First-principles data

Task: estimate the PBE0-D3(BJ) on r2SCAN+rVV10 geometries result for one H2O molecule in a-ZrSiO4 (at one cell's bottleneck, in a ring of 4 Zr, 3 Si and 7 O atoms, centred 1.6 Å from the nearest atom of the undisturbed glass, closest contact H to O 1.71 Å) (remark: not checked against measurements; a learned potential made the glass; for the intact gas, which may also react with the glass).
Answer: permeation barrier (highest point on the lowest-barrier path through the glass, relative to the free gas) 0.66 eV and activation energy for diffusion, from the most stable site to the top of the easiest path through the glass 1.95 eV

Task: estimate the rev-vdW-DF2 on r2SCAN+rVV10 geometries result for one NO molecule in methylated silica glass (SiCOH) with equal numbers of methyl groups and Si atoms (simulation cell Si22C22O33H66) (at the bottleneck of one simulation cell, centered 2.22 Å from the nearest atom of the unperturbed glass, shortest guest–host contact O···H 2.39 Å) (remark: not checked against measurements; the glass is a bond-switching model; the search can miss sites where the gas takes an electron or reacts; the gas only turns or shifts at the saddle; the barrier is only a lower bound for its path; a lower path may be missing).
Answer: permeation barrier (highest point on the lowest-barrier path through the glass, relative to the free gas) 0.16 eV and activation energy for diffusion, from the most stable site to the top of the easiest path through the glass 0.41 eV

Q: What does rev-vdW-DF2 on r2SCAN+rVV10 geometries give for one Ar atom in amorphous HfAl2O5 (at one cell's bottleneck, in a ring of 4 Al, 2 Hf and 6 O atoms, centred 1.37 Å from the nearest atom of the undisturbed glass, closest contact Ar to Al 2.30 Å) (remark: not checked against measurements; a learned potential made the glass; bonds of the glass change; the top is approximate, as no saddle converged)?
A: The permeation barrier (highest point on the lowest-barrier path through the glass, relative to the free gas) is 5.42 eV and the activation energy for diffusion, from the most stable site to the top of the easiest path through the glass is 3.78 eV.

Q: What does PBE0-D3(BJ) on r2SCAN+rVV10 geometries give for one H2 molecule in amorphous LaAlO3 (at one cell's bottleneck, in a ring of 2 Al, 2 La and 4 O atoms, centred 1.79 Å from the nearest atom of the undisturbed glass, closest contact H to O 1.81 Å) (remark: not checked against measurements; a learned potential made the glass; for the intact gas, which may also react with the glass)?
A: The permeation barrier (highest point on the lowest-barrier path through the glass, relative to the free gas) is 1.11 eV and the activation energy for diffusion, from the most stable site to the top of the easiest path through the glass is 1.23 eV.

Q: What does PBE0-D3(BJ) on r2SCAN+rVV10 geometries give for one H2 molecule in a-Zr2Al2O7 (at the bottleneck of one simulation cell, centered 1.78 Å from the nearest atom of the unperturbed glass, shortest guest–host contact H···O 1.82 Å) (remark: not checked against measurements; a learned potential made the glass; for the intact gas, which may also react with the glass; the gas only turns or shifts at the saddle)?
A: The permeation barrier (highest point on the lowest-barrier path through the glass, relative to the free gas) is 2.14 eV and the activation energy for diffusion, from the most stable site to the top of the easiest path through the glass is 2.18 eV.

Task: estimate the r2SCAN+rVV10 result for one H2 molecule in a-Ta3N5 (at one cell's bottleneck, in a ring of 4 Ta and 4 N atoms, centred 1.98 Å from the nearest atom of the undisturbed glass, closest contact H to N 1.89 Å) (remark: not checked against measurements; a learned potential made the glass; for the intact gas, which may also react with the glass).
Answer: permeation barrier (highest point on the lowest-barrier path through the glass, relative to the free gas) 1.99 eV, activation energy for diffusion, from the most stable site to the top of the easiest path through the glass 1.87 eV and change in the permeation barrier due to zero-point motion 0.18 eV

Q: What does r2SCAN+rVV10 give for one N2 molecule in a-Nb2O5 (at one cell's bottleneck, in a ring of 6 Nb and 6 O atoms, centred 1.72 Å from the nearest atom of the undisturbed glass, closest contact N to O 2.41 Å) (remark: not checked against measurements; a learned potential made the glass)?
A: The permeation barrier (highest point on the lowest-barrier path through the glass, relative to the free gas) is 1.80 eV, the activation energy for diffusion, from the most stable site to the top of the easiest path through the glass is 1.83 eV and the change in the permeation barrier due to zero-point motion is 0.06 eV.

Task: estimate the r2SCAN+rVV10 result for one H2O molecule in hydrogenated amorphous silicon carbonitride (SiCN:H) with 21% H (modelled as Si46N32C26H28) (at one cell's bottleneck, in a ring of 8 Si, 4 C and 4 N atoms, centred 1.68 Å from the nearest atom of the undisturbed glass, closest contact H to N 1.52 Å) (remark: not checked against measurements; the glass is a bond-switching model; for the intact gas, which may also react with the glass).
Answer: permeation barrier (highest point on the lowest-barrier path through the glass, relative to the free gas) 0.62 eV, activation energy for diffusion, from the most stable site to the top of the easiest path through the glass 1.38 eV and change in the permeation barrier due to zero-point motion 0.09 eV

Task: estimate the rev-vdW-DF2 on r2SCAN+rVV10 geometries result for one NO molecule in non-crystalline SiC hydrogenated to 42 at.% H (cell formula Si40C44H60) (at the bottleneck of one simulation cell, centered 1.84 Å from the nearest atom of the unperturbed glass, shortest guest–host contact N···H 1.84 Å) (remark: not checked against measurements; the glass is a bond-switching model; the search can miss sites where the gas takes an electron or reacts; for the intact gas, which may also react with the glass).
Answer: permeation barrier (highest point on the lowest-barrier path through the glass, relative to the free gas) 1.38 eV and activation energy for diffusion, from the most stable site to the top of the easiest path through the glass 1.76 eV

Q: What does r2SCAN+rVV10 give for one Kr atom in amorphous SnO2 (at one cell's bottleneck, in a ring of 5 Sn and 5 O atoms, centred 1.64 Å from the nearest atom of the undisturbed glass, closest contact Kr to O 2.59 Å) (remark: not checked against measurements; a learned potential made the glass; bonds of the glass change)?
A: The permeation barrier (highest point on the lowest-barrier path through the glass, relative to the free gas) is 4.69 eV, the activation energy for diffusion, from the most stable site to the top of the easiest path through the glass is 3.13 eV and the change in the permeation barrier due to zero-point motion is 0.03 eV.

Q: What does PBE0-D3(BJ) on r2SCAN+rVV10 geometries give for one Kr atom in amorphous Y2Si2O7 (at one cell's bottleneck, in a ring of 2 Y, 3 Si and 5 O atoms, centred 1.69 Å from the nearest atom of the undisturbed glass, closest contact Kr to O 2.53 Å) (remark: not checked against measurements; a learned potential made the glass; bonds of the glass change)?
A: The permeation barrier (highest point on the lowest-barrier path through the glass, relative to the free gas) is 3.72 eV and the activation energy for diffusion, from the most stable site to the top of the easiest path through the glass is 2.99 eV.

Task: estimate the PBE0-D3(BJ) on r2SCAN+rVV10 geometries result for one H2 molecule in a-Sc2O3 (at one cell's bottleneck, in a ring of 3 Sc and 3 O atoms, centred 1.83 Å from the nearest atom of the undisturbed glass, closest contact H to O 1.87 Å) (remark: not checked against measurements; a learned potential made the glass; bonds of the glass change; for the intact gas, which may also react with the glass).
Answer: permeation barrier (highest point on the lowest-barrier path through the glass, relative to the free gas) 1.92 eV and activation energy for diffusion, from the most stable site to the top of the easiest path through the glass 1.39 eV

Q: What does rev-vdW-DF2 on r2SCAN+rVV10 geometries give for one H2 molecule in organosilicate glass (SiCOH) with CH2 as a quarter of its bridges (modelled as Si32C16O48H32) (at one cell's bottleneck, in a ring of 8 Si, 2 C and 6 O atoms, centred 2.17 Å from the nearest atom of the undisturbed glass, closest contact H to H 2.06 Å) (remark: not checked against measurements; the glass is a bond-switching model)?
A: The permeation barrier (highest point on the lowest-barrier path through the glass, relative to the free gas) is 0.38 eV and the activation energy for diffusion, from the most stable site to the top of the easiest path through the glass is 0.53 eV.

Q: What does rev-vdW-DF2 on r2SCAN+rVV10 geometries give for one Ne atom in a-MgAl2O4 (remark: not checked against measurements; a learned potential made the glass)?
A: The median of E_TS − E_gas for permeation over 5 cells (TS: highest point of the easiest path through the glass, gas: free-gas reference state) is 2.51 eV and the activation energy for diffusion, from the most stable site to the top of the easiest path through the glass (median of 5 cells) is 2.22 eV.

Q: What does r2SCAN+rVV10 give for one Ar atom in a-Hf2Si2O5N2 (at one cell's bottleneck, in a ring of 4 Hf, 1 Si and 5 O atoms, centred 1.85 Å from the nearest atom of the undisturbed glass, closest contact Ar to Hf 2.42 Å) (remark: not checked against measurements; a learned potential made the glass; bonds of the glass change)?
A: The permeation barrier (highest point on the lowest-barrier path through the glass, relative to the free gas) is 4.38 eV, the activation energy for diffusion, from the most stable site to the top of the easiest path through the glass is 3.54 eV and the change in the permeation barrier due to zero-point motion is 0.04 eV.

Task: estimate the PBE0-D3(BJ) on r2SCAN+rVV10 geometries result for one He atom in amorphous Si40O40N18C10H14 cell representing SiOCN with 11 at.% H (at one cell's bottleneck, in a ring of 8 Si, 2 C, 1 N and 5 O atoms, centred 2.14 Å from the nearest atom of the undisturbed glass, closest contact He to H 2.19 Å) (remark: not checked against measurements; the glass is a bond-switching model).
Answer: permeation barrier (highest point on the lowest-barrier path through the glass, relative to the free gas) 0.25 eV and activation energy for diffusion, from the most stable site to the top of the easiest path through the glass 0.30 eV

Q: What does rev-vdW-DF2 on r2SCAN+rVV10 geometries give for one triplet O2 molecule in amorphous TiSi2O6 (at one cell's bottleneck, in a ring of 3 Ti, 4 Si and 7 O atoms, centred 1.98 Å from the nearest atom of the undisturbed glass, closest contact O to O 2.39 Å) (remark: not checked against measurements; a learned potential made the glass; the search can miss sites where the gas takes an electron or reacts)?
A: The permeation barrier (highest point on the lowest-barrier path through the glass, relative to the free gas) is 0.66 eV and the activation energy for diffusion, from the most stable site to the top of the easiest path through the glass is 0.93 eV.

Task: estimate the r2SCAN on r2SCAN+rVV10 geometries result for one Ne atom in amorphous ZnSnO3 (at one cell's bottleneck, centred 1.04 Å from the nearest atom of the undisturbed glass, closest contact Ne to Zn 2.11 Å) (remark: not checked against measurements; a learned potential made the glass; bonds of the glass change; the gas only turns or shifts at the saddle).
Answer: permeation barrier (highest point on the lowest-barrier path through the glass, relative to the free gas) 2.12 eV and activation energy for diffusion, from the most stable site to the top of the easiest path through the glass 1.51 eV

Task: estimate the PBE0-D3(BJ) on r2SCAN+rVV10 geometries result for one H2O molecule in amorphous GeS2 (at one cell's bottleneck, centred 1.6 Å from the nearest atom of the undisturbed glass, closest contact H to S 2.27 Å) (remark: not checked against measurements; a learned potential made the glass; a lower path may be missing).
Answer: permeation barrier (highest point on the lowest-barrier path through the glass, relative to the free gas) 0.08 eV and activation energy for diffusion, from the most stable site to the top of the easiest path through the glass 0.89 eV

Task: estimate the r2SCAN on r2SCAN+rVV10 geometries result for one N2 molecule in a-Al3O3N (at one cell's bottleneck, in a ring of 5 Al, 1 N and 4 O atoms, centred 0.92 Å from the nearest atom of the undisturbed glass, closest contact N to O 2.19 Å) (remark: not checked against measurements; a learned potential made the glass; bonds of the glass change; for the intact gas, which may also react with the glass; the gas is partly an ion, which semilocal DFT favours; one of the path's saddles is unconfirmed, so the barrier may be too low).
Answer: permeation barrier (highest point on the lowest-barrier path through the glass, relative to the free gas) 4.51 eV and activation energy for diffusion, from the most stable site to the top of the easiest path through the glass 2.54 eV

Task: estimate the r2SCAN on r2SCAN+rVV10 geometries result for one He atom in amorphous SiOₓ with x = 1.5 (modelled as Si44O66) (at one cell's bottleneck, in a ring of 7 Si and 5 O atoms, centred 2.28 Å from the nearest atom of the undisturbed glass, closest contact He to O 2.38 Å) (remark: not checked against measurements; the glass is a bond-switching model).
Answer: permeation barrier (highest point on the lowest-barrier path through the glass, relative to the free gas) 0.22 eV and activation energy for diffusion, from the most stable site to the top of the easiest path through the glass 0.22 eV

Task: estimate the r2SCAN+rVV10 result for one NO molecule in amorphous As2Se3 (at one cell's bottleneck, centred 1.89 Å from the nearest atom of the undisturbed glass, closest contact N to As 2.17 Å) (remark: not checked against measurements; a learned potential made the glass; the search can miss sites where the gas takes an electron or reacts; what the saddle joins is unconfirmed; the gas is partly an ion, which semilocal DFT favours).
Answer: permeation barrier (highest point on the lowest-barrier path through the glass, relative to the free gas) 0.51 eV, activation energy for diffusion, from the most stable site to the top of the easiest path through the glass 0.86 eV and change in the permeation barrier due to zero-point motion 0.03 eV

Q: What does PBE0-D3(BJ) on r2SCAN+rVV10 geometries give for one Kr atom in a-GeSe2 (at the bottleneck of one simulation cell, centered 2 Å from the nearest atom of the unperturbed glass, shortest guest–host contact Kr···Se 3.25 Å) (remark: not checked against measurements; a learned potential made the glass; one of the path's saddles is unconfirmed, so the barrier may be too low)?
A: The permeation barrier (highest point on the lowest-barrier path through the glass, relative to the free gas) is 0.87 eV and the activation energy for diffusion, from the most stable site to the top of the easiest path through the glass is 1.07 eV.

Task: estimate the r2SCAN on r2SCAN+rVV10 geometries result for one triplet O2 molecule in a-Ga2O3 (at the bottleneck of one simulation cell, centered 2 Å from the nearest atom of the unperturbed glass, shortest guest–host contact O···Ga 2.14 Å) (remark: not checked against measurements; a learned potential made the glass; bonds of the glass change; the search can miss sites where the gas takes an electron or reacts; the gas only turns or shifts at the saddle; a lower path may be missing).
Answer: permeation barrier (highest point on the lowest-barrier path through the glass, relative to the free gas) 4.01 eV and activation energy for diffusion, from the most stable site to the top of the easiest path through the glass 3.08 eV